At the r²SCAN level, Sr₃Ge₂O₇ (I4/mmm) shows a highest principal lattice thermal conductivity (LTC) at 300 K from an r2SCAN phonon BTE calculation of 9.10 W/(m·K). When Mn4N (Pm-3m) is measured, the saturation moment per atom is 0.2 μB (0 K). According to r²SCAN, antiperovskite Mn4N (Pm-3m) has a magnetic moment per atom of 1.2 Bohr magnetons per atom. At the r2SCAN+rVV10 level, AgGe₂Te₃ (P1̄) shows an atomic volume of 30 A^3/atom. As measured, TiS (P63/mmc) has a formation enthalpy of -271.96 kJ/mol (NiAs type, 298 K). At the GGA-PBEsol level, TiS (P63/mmc) shows a formation energy of -1.6 eV/atom. At the r²SCAN level, Bi₄Fe₃ScO₁₂ (C2) shows a largest atom-resolved magnetic moment of 3.86 Bohr magnetons, a μ_0M of 0.00 T and a magnetic energy difference ΔE = E_other − E_FM (lowest-energy other order) of -177 meV per magnetic atom. At the r²SCAN level, Ga₂Ge₂Se₅ (Pna2₁) shows a B_0 of 27 GPa. As measured, GaSb (F-43m) has a band gap of 0.73 eV (zincblende, 300 K), a band gap of 0.73 eV (zinc blende, 300 K, direct) and a density of 5.613 g/cm³ (zincblende). According to HSE, cubic GaSb has a computed minimum direct band gap of 0.75 eV, a computed band gap in the presence of spin-orbit coupling of 0.51 eV, a density of 5.50 g/cm³ and a formation energy with respect to competing phases of -252 meV atom⁻¹. At the r2SCAN+rVV10 level, Ba₂ZnAs₂ (Ibam) shows a highest principal lattice thermal conductivity (LTC) at 300 K from an r2SCAN phonon BTE calculation of 2.02 W/(m·K).